Simulation summary

ordered Ni3Al0.5Ga0.5Si2 (P6/mmm); PBEsol+DMFT; highest long-lived on-site d-electron moment in the paramagnetic (PM) phase 0.048 Bohr magnetons; maximum equal-time d-shell moment 0.970 Bohr magnetons; effective mass enhancement 1.139
Ti2CSn (Ama2); PBEsol+DMFT; highest long-lived on-site d-electron moment in the paramagnetic (PM) phase 0.208 Bohr magnetons; maximum equal-time d-shell moment 1.608 Bohr magnetons; effective mass enhancement 1.189
VW<sub>4</sub>Ge<sub>3</sub> (No. 140); PBEsol+DMFT; highest long-lived on-site d-electron moment in the paramagnetic (PM) phase 0.180 Bohr magnetons; maximum equal-time d-shell moment 1.851 Bohr magnetons; effective mass enhancement 1.074
VSn<sub>2</sub>PtS<sub>8</sub> (No. 10), -3.6% [100] uniaxial strain, lateral dimensions fixed; PBEsol+DMFT; highest long-lived on-site d-electron moment in the paramagnetic (PM) phase 0.972 Bohr magnetons; maximum equal-time d-shell moment 1.924 Bohr magnetons; effective mass enhancement 1.956